r2SCAN+rVV10 gives Ba<sub>3</sub>ThS<sub>7</sub> (space group Imm2, No. 44) a density-of-states mass of conduction electrons of 1.7 m₀, a N<sub>c</sub> at 300 K of 5.7e+19 cm⁻³, a gap to the next-higher conduction band of 0.57 eV, a m<sub>h</sub>* of 2.2 m₀, a m*<sub>DOS</sub>,h of 4.8 m₀ and an effective density of states for holes at T = 300 K of 2.7e+20 cm⁻³. r2SCAN+rVV10 predicts that Fr<sub>2</sub>NbBr<sub>4</sub>Cl<sub>2</sub> (space group I4/mmm, No. 139) has a density-of-states mass of conduction electrons of 3.7 m₀, a N<sub>c</sub> at 300 K of 1.8e+20 cm⁻³, a separation between the lowest conduction band and the next one of the same spin of 0.04 eV, a m<sub>h</sub>* of 14 m₀, a m*<sub>DOS</sub>,h of 6.8 m₀ and an effective density of states for holes at T = 300 K of 4.4e+20 cm⁻³. r2SCAN+U+rVV10 predicts that CsYCoBr6 (space group C2) has a density-of-states mass of conduction electrons of 9.2 m₀, a N<sub>c</sub> at 300 K of 7e+20 cm⁻³, a separation between the lowest conduction band and the next one of the same spin of 0.44 eV, an absolute energy difference between the majority- and minority-spin conduction band edges of 1.35 eV, a m<sub>h</sub>* of 5.1 m₀ and a m*<sub>DOS</sub>,h of 4.5 m₀. r2SCAN+rVV10 predicts that Tl<sub>2</sub>HoYSe<sub>4</sub> (space group P2/m, No. 10) has a density-of-states mass of conduction electrons of 2.9 m₀, a N<sub>c</sub> at 300 K of 1.2e+20 cm⁻³, a gap to the next-higher conduction band of 0.00 eV, a m<sub>h</sub>* of 0.28 m₀, a m*<sub>DOS</sub>,h of 0.31 m₀ and an effective density of states for holes at T = 300 K of 4.3e+18 cm⁻³. r2SCAN+U+rVV10 predicts that Tl<sub>2</sub>MoI<sub>4</sub>Cl<sub>2</sub> (space group P-1, No. 2) has a density-of-states mass of conduction electrons of 2.7 m₀, a N<sub>c</sub> at 300 K of 1.1e+20 cm⁻³, a separation between the lowest conduction band and the next one of the same spin of 1.82 eV, a m<sub>h</sub>* of 1.7 m₀, a m*<sub>DOS</sub>,h of 3.0 m₀ and an effective density of states for holes at T = 300 K of 1.3e+20 cm⁻³. r2SCAN meta-GGA gives α-dibismuth trimolybdenum dodecaoxide a density-of-states mass of conduction electrons of 3.7 m₀, a N<sub>c</sub> at 300 K of 1.8e+20 cm⁻³, a gap to the next-higher conduction band of 0.00 eV, a m<sub>h</sub>* of 2.0 m₀, a m*<sub>DOS</sub>,h of 3.1 m₀ and an effective density of states for holes at T = 300 K of 1.4e+20 cm⁻³. r2SCAN meta-GGA predicts that La<sub>2</sub>BiH<sub>2</sub>I (space group P-3m1, No. 164) has a density-of-states mass of conduction electrons of 0.57 m₀, a N<sub>c</sub> at 300 K of 1.1e+19 cm⁻³, a gap to the next-higher conduction band of 0.33 eV, a m<sub>h</sub>* of 3.9 m₀, a m*<sub>DOS</sub>,h of 7.0 m₀ and an effective density of states for holes at T = 300 K of 4.7e+20 cm⁻³. r2SCAN+rVV10 gives C<sub>6</sub>H<sub>5</sub>ClN<sub>2</sub>O<sub>2</sub> (space group P-1, No. 2) a density-of-states mass of conduction electrons of 9.7 m₀, a N<sub>c</sub> at 300 K of 7.6e+20 cm⁻³, a gap to the next-higher conduction band of 0.11 eV, a m<sub>h</sub>* of 13 m₀, a m*<sub>DOS</sub>,h of 11 m₀ and an effective density of states for holes at T = 300 K of 9.4e+20 cm⁻³. r2SCAN+rVV10 predicts that YInSe3 (space group R3m) has a density-of-states mass of conduction electrons of 0.20 m₀, a N<sub>c</sub> at 300 K of 2.2e+18 cm⁻³, a gap to the next-higher conduction band of 2.40 eV, a m<sub>h</sub>* of 0.95 m₀, a m*<sub>DOS</sub>,h of 1.9 m₀ and an effective density of states for holes at T = 300 K of 6.6e+19 cm⁻³. r2SCAN meta-GGA predicts that strontium lanthanum gallate (SrLaGaO<sub>4</sub>) (space group I4mm, No. 107) has a density-of-states mass of conduction electrons of 0.72 m₀, a N<sub>c</sub> at 300 K of 1.5e+19 cm⁻³, a gap to the next-higher conduction band of 1.27 eV, a m<sub>h</sub>* of 2.5 m₀, a m*<sub>DOS</sub>,h of 7.7 m₀ and an effective density of states for holes at T = 300 K of 5.3e+20 cm⁻³. r2SCAN+U+rVV10 gives CsWBr6 (space group R3m) a density-of-states mass of conduction electrons of 2.6 m₀, a N<sub>c</sub> at 300 K of 1e+20 cm⁻³, a separation between the lowest conduction band and the next one of the same spin of 0.00 eV, an absolute energy difference between the majority- and minority-spin conduction band edges of 0.69 eV, a m<sub>h</sub>* of 3.8 m₀ and a m*<sub>DOS</sub>,h of 5.6 m₀. r2SCAN meta-GGA predicts that mullite-type Al<sub>5</sub>O<sub>6</sub>(BO<sub>3</sub>) has a density-of-states mass of conduction electrons of 0.50 m₀, a N<sub>c</sub> at 300 K of 8.8e+18 cm⁻³, a gap to the next-higher conduction band of 1.84 eV, a m<sub>h</sub>* of 11 m₀, a m*<sub>DOS</sub>,h of 12 m₀ and an effective density of states for holes at T = 300 K of 1e+21 cm⁻³. r2SCAN+rVV10 predicts that C<sub>19</sub>H<sub>20</sub>O<sub>4</sub> (space group P1, No. 1) has a density-of-states mass of conduction electrons of 16 m₀, a N<sub>c</sub> at 300 K of 1.6e+21 cm⁻³, a gap to the next-higher conduction band of 0.05 eV, a m<sub>h</sub>* of 11 m₀, a m*<sub>DOS</sub>,h of 10 m₀ and an effective density of states for holes at T = 300 K of 8.3e+20 cm⁻³. r2SCAN meta-GGA gives K<sub>3</sub>Nd(PO<sub>4</sub>)<sub>2</sub> (space group P2<sub>1</sub>/m, No. 11) a density-of-states mass of conduction electrons of 1.0 m₀, a N<sub>c</sub> at 300 K of 2.5e+19 cm⁻³, a gap to the next-higher conduction band of 0.28 eV, a m<sub>h</sub>* of 11 m₀, a m*<sub>DOS</sub>,h of 17 m₀ and an effective density of states for holes at T = 300 K of 1.7e+21 cm⁻³. r2SCAN meta-GGA predicts that NaZnO (space group C2/m, No. 12) has a density-of-states mass of conduction electrons of 1.4 m₀, a N<sub>c</sub> at 300 K of 4e+19 cm⁻³, a gap to the next-higher conduction band of 2.70 eV, a m<sub>h</sub>* of 0.74 m₀, a m*<sub>DOS</sub>,h of 2.5 m₀ and an effective density of states for holes at T = 300 K of 9.6e+19 cm⁻³. r2SCAN meta-GGA predicts that CsHS<sub>2</sub>O<sub>7</sub> (space group P-1, No. 2) has a density-of-states mass of conduction electrons of 0.59 m₀, a N<sub>c</sub> at 300 K of 1.1e+19 cm⁻³, a gap to the next-higher conduction band of 1.07 eV, a m<sub>h</sub>* of 14 m₀, a m*<sub>DOS</sub>,h of 13 m₀ and an effective density of states for holes at T = 300 K of 1.1e+21 cm⁻³. r2SCAN+U predicts that LiSrVF6 (space group P312) has a density-of-states mass of conduction electrons of 20 m₀, a N<sub>c</sub> at 300 K of 2.3e+21 cm⁻³, a separation between the lowest conduction band and the next one of the same spin of 2.17 eV, an absolute energy difference between the majority- and minority-spin conduction band edges of 1.24 eV, a m*<sub>DOS</sub>,h of 24 m₀ and an effective density of states for holes at T = 300 K of 3e+21 cm⁻³. r2SCAN+rVV10 gives Cs<sub>3</sub>Cd<sub>2</sub>Br<sub>5</sub>Cl<sub>2</sub> (space group I4/mmm, No. 139) a density-of-states mass of conduction electrons of 0.56 m₀, a N<sub>c</sub> at 300 K of 1.1e+19 cm⁻³, a gap to the next-higher conduction band of 1.36 eV, a m<sub>h</sub>* of 2.8 m₀, a m*<sub>DOS</sub>,h of 6.4 m₀ and an effective density of states for holes at T = 300 K of 4.1e+20 cm⁻³. r2SCAN meta-GGA predicts that Rb<sub>3</sub>Ba<sub>2</sub>PuO<sub>6</sub> (space group C2/m, No. 12) has a density-of-states mass of conduction electrons of 26 m₀, a N<sub>c</sub> at 300 K of 3.3e+21 cm⁻³, a separation between the lowest conduction band and the next one of the same spin of 0.41 eV, a m<sub>h</sub>* of 8.6 m₀, a m*<sub>DOS</sub>,h of 8.3 m₀ and an effective density of states for holes at T = 300 K of 6e+20 cm⁻³. r2SCAN meta-GGA predicts that Na<sub>3</sub>Cr<sub>2</sub>SbS<sub>6</sub> (space group C2/m, No. 12) has a density-of-states mass of conduction electrons of 1.7 m₀, a N<sub>c</sub> at 300 K of 5.4e+19 cm⁻³, a separation between the lowest conduction band and the next one of the same spin of 0.10 eV, an absolute energy difference between the majority- and minority-spin conduction band edges of 0.76 eV, a m<sub>h</sub>* of 2.0 m₀ and a m*<sub>DOS</sub>,h of 1.2 m₀. r2SCAN meta-GGA gives LaReCdH6 (space group F-43m) a density-of-states mass of conduction electrons of 2.3 m₀, a N<sub>c</sub> at 300 K of 8.9e+19 cm⁻³, a gap to the next-higher conduction band of 1.51 eV, a m<sub>h</sub>* of 5.3 m₀, a m*<sub>DOS</sub>,h of 13 m₀ and an effective density of states for holes at T = 300 K of 1.1e+21 cm⁻³. r2SCAN meta-GGA gives La2ZrN2Te2 (space group I4/mmm) a density-of-states mass of conduction electrons of 1.1 m₀, a N<sub>c</sub> at 300 K of 2.8e+19 cm⁻³, a gap to the next-higher conduction band of 0.35 eV, a m<sub>h</sub>* of 0.48 m₀, a m*<sub>DOS</sub>,h of 0.85 m₀ and an effective density of states for holes at T = 300 K of 2e+19 cm⁻³. r2SCAN meta-GGA gives CeYPdSe<sub>3</sub> (space group Cmcm, No. 63) a density-of-states mass of conduction electrons of 3.0 m₀, a N<sub>c</sub> at 300 K of 1.3e+20 cm⁻³, a separation between the lowest conduction band and the next one of the same spin of 0.08 eV, a m<sub>h</sub>* of 0.69 m₀, a m*<sub>DOS</sub>,h of 0.82 m₀ and an effective density of states for holes at T = 300 K of 1.9e+19 cm⁻³. r2SCAN+rVV10 gives Rb<sub>2</sub>NaVS<sub>4</sub> (space group Fddd, No. 70) a density-of-states mass of conduction electrons of 2.7 m₀, a N<sub>c</sub> at 300 K of 1.1e+20 cm⁻³, a gap to the next-higher conduction band of 0.03 eV, a m<sub>h</sub>* of 3.5 m₀, a m*<sub>DOS</sub>,h of 4.2 m₀ and an effective density of states for holes at T = 300 K of 2.1e+20 cm⁻³. r2SCAN+rVV10 predicts that C<sub>8</sub>H<sub>10</sub>Br<sub>2</sub> (space group C2/c, No. 15) has a density-of-states mass of conduction electrons of 5.5 m₀, a N<sub>c</sub> at 300 K of 3.2e+20 cm⁻³, a gap to the next-higher conduction band of 0.01 eV, a m<sub>h</sub>* of 4.8 m₀, a m*<sub>DOS</sub>,h of 6.6 m₀ and an effective density of states for holes at T = 300 K of 4.2e+20 cm⁻³. r2SCAN meta-GGA gives K<sub>2</sub>Lu(CO<sub>3</sub>)(PO<sub>4</sub>) (space group P2<sub>1</sub>/m, No. 11) a density-of-states mass of conduction electrons of 0.59 m₀, a N<sub>c</sub> at 300 K of 1.1e+19 cm⁻³, a gap to the next-higher conduction band of 1.19 eV, a m<sub>h</sub>* of 36 m₀, a m*<sub>DOS</sub>,h of 17 m₀ and an effective density of states for holes at T = 300 K of 1.7e+21 cm⁻³. r2SCAN+U predicts that Sr<sub>3</sub>Fe<sub>2</sub>IrO<sub>9</sub> (space group P-3m1, No. 164) has a density-of-states mass of conduction electrons of 3.0 m₀, a N<sub>c</sub> at 300 K of 1.3e+20 cm⁻³, a separation between the lowest conduction band and the next one of the same spin of 0.12 eV, a m<sub>h</sub>* of 5.6 m₀, a m*<sub>DOS</sub>,h of 11 m₀ and an effective density of states for holes at T = 300 K of 9.1e+20 cm⁻³. r2SCAN+U+rVV10 predicts that KSnVCl<sub>6</sub> (space group P312, No. 149) has a density-of-states mass of conduction electrons of 4.1 m₀, a N<sub>c</sub> at 300 K of 2.1e+20 cm⁻³, a separation between the lowest conduction band and the next one of the same spin of 1.54 eV, an absolute energy difference between the majority- and minority-spin conduction band edges of 1.49 eV, a m<sub>h</sub>* of 1.8 m₀ and a m*<sub>DOS</sub>,h of 1.8 m₀. r2SCAN+rVV10 gives (H<sub>3</sub>O)Ga(H<sub>5</sub>O<sub>2</sub>)F<sub>5</sub>·2H<sub>2</sub>O (space group Pc, No. 7) a density-of-states mass of conduction electrons of 0.56 m₀, a N<sub>c</sub> at 300 K of 1e+19 cm⁻³, a gap to the next-higher conduction band of 0.63 eV, a m<sub>h</sub>* of 7.6 m₀, a m*<sub>DOS</sub>,h of 8.3 m₀ and an effective density of states for holes at T = 300 K of 6e+20 cm⁻³. r2SCAN meta-GGA gives LaAuS<sub>2</sub> (space group Pbcm, No. 57) a density-of-states mass of conduction electrons of 1.8 m₀, a N<sub>c</sub> at 300 K of 6.1e+19 cm⁻³, a gap to the next-higher conduction band of 0.00 eV, a m<sub>h</sub>* of 1.0 m₀, a m*<sub>DOS</sub>,h of 1.3 m₀ and an effective density of states for holes at T = 300 K of 3.8e+19 cm⁻³. r2SCAN+U gives Sr<sub>2</sub>FeAl<sub>3</sub>O<sub>8</sub> (space group P2<sub>1</sub>, No. 4) a density-of-states mass of conduction electrons of 27 m₀, a N<sub>c</sub> at 300 K of 3.5e+21 cm⁻³, a separation between the lowest conduction band and the next one of the same spin of 0.11 eV, a m<sub>h</sub>* of 33 m₀, a m*<sub>DOS</sub>,h of 14 m₀ and an effective density of states for holes at T = 300 K of 1.3e+21 cm⁻³. r2SCAN meta-GGA predicts that CaPbSiO5 (space group C2/c) has a density-of-states mass of conduction electrons of 0.54 m₀, a N<sub>c</sub> at 300 K of 1e+19 cm⁻³, a gap to the next-higher conduction band of 2.09 eV, a m<sub>h</sub>* of 2.2 m₀, a m*<sub>DOS</sub>,h of 5.9 m₀ and an effective density of states for holes at T = 300 K of 3.6e+20 cm⁻³.